DFT results

Task: estimate the r²SCAN result for Be$_{2}$Ni [P6$_{3}$/mmc, no. 194].
Answer: net moment 0.0 μB per atom

Task: estimate the HSE06 result for TiAl$_{2}$La$_{2}$SrO$_{9}$ [I4/mmm, no. 139].
Answer: Young's modulus in HSE06 322 GPa, shear modulus in HSE06 131 GPa and bulk modulus 202 GPa

Q: What does r²SCAN give for BiAlO3 [P212121]?
A: The energy of formation is -2.2 eV per atom.

Q: What does r²SCAN+rVV10 give for CuPI5 [P21]?
A: The energy of formation is -0.1 eV per atom.

Task: estimate the r²SCAN+rVV10 result for BeNiHfS4 [I4/mcm].
Answer: net moment 0.0 μB per atom

Q: What does r²SCAN give for Mn2Au3Si [P21/m]?
A: The volume is 17 Å³ per atom.

Task: estimate the r²SCAN result for MoCr$_{2}$O$_{6}$ [Pbcn, no. 60].
Answer: energy of formation -2.2 eV per atom

Task: estimate the r²SCAN result for TaNbO4F2 [P1].
Answer: volume 15 Å³ per atom

Task: estimate the r²SCAN result for PON [C2].
Answer: calculated least direct gap 4.01 eV

Task: estimate the r²SCAN+U result for V$_{3}$SnO$_{9}$ [Cc, no. 9] (remark: the magnetic order is undecided).
Answer: largest atomic moment 0.56 μB, magnetisation 0.06 T and lead of parallel spins over the best other order 1 meV per magnetic atom

Task: estimate the r²SCAN result for MnSr$_{2}$OS$_{3}$ [P-1, no. 2].
Answer: calculated band gap 2.2 eV

Q: What does r²SCAN+rVV10 give for Hf$_{6}$O$_{14}$ [P-1, no. 2]?
A: The density is 9.00 g/cm³, the energy above competing phases is 48 meV/atom and the cohesive energy is 7.44 eV/atom.